Sc3WB7 in Cmcm by r2SCAN => absorptive part of the interband relative permittivity at 0.5 eV 62, absorptive part of the interband relative permittivity at 0.75 eV 28, absorptive part of the interband relative permittivity at 1 eV 30, absorptive part of the interband relative permittivity at 1.25 eV 26, absorptive part of the interband relative permittivity at 1.5 eV 18, absorptive part of the interband relative permittivity at 2 eV 16
Sr3Mg2Au4 in C2/m by r2SCAN => absorptive part of the interband relative permittivity at 0.5 eV 66, absorptive part of the interband relative permittivity at 0.75 eV 43, absorptive part of the interband relative permittivity at 1 eV 25, absorptive part of the interband relative permittivity at 1.25 eV 23, absorptive part of the interband relative permittivity at 1.5 eV 19, absorptive part of the interband relative permittivity at 2 eV 12
CaNi4Zn in F-43m, #216 by r2SCAN => absorptive part of the interband relative permittivity at 3 eV 8.0, absorptive part of the interband relative permittivity at 5 eV 5.7
La3AuC in P21/m, #11 by r2SCAN => absorptive part of the interband relative permittivity at 3 eV 9.4, absorptive part of the interband relative permittivity at 5 eV 5.9
NbNiRuIr in Pmmm, #47 by r2SCAN => absorptive part of the interband relative permittivity at 0.5 eV 45, absorptive part of the interband relative permittivity at 0.75 eV 37, absorptive part of the interband relative permittivity at 1 eV 40, absorptive part of the interband relative permittivity at 1.25 eV 36, absorptive part of the interband relative permittivity at 1.5 eV 45, absorptive part of the interband relative permittivity at 2 eV 49
ordered AuIn0.5Al0.5 in P21/m, #11 by r2SCAN => absorptive part of the interband relative permittivity at 0.5 eV 109, absorptive part of the interband relative permittivity at 0.75 eV 75, absorptive part of the interband relative permittivity at 1 eV 51, absorptive part of the interband relative permittivity at 1.25 eV 34, absorptive part of the interband relative permittivity at 1.5 eV 27, absorptive part of the interband relative permittivity at 2 eV 20
NbVGa2 in P4/mmm, #123 by r2SCAN => absorptive part of the interband relative permittivity at 3 eV 13, absorptive part of the interband relative permittivity at 5 eV 11
PdTe2Se4 in Cmmm, #65 by r2SCAN+rVV10 => absorptive part of the interband relative permittivity at 0.5 eV 129, absorptive part of the interband relative permittivity at 0.75 eV 126, absorptive part of the interband relative permittivity at 1 eV 71, absorptive part of the interband relative permittivity at 1.25 eV 35, absorptive part of the interband relative permittivity at 1.5 eV 22, absorptive part of the interband relative permittivity at 2 eV 13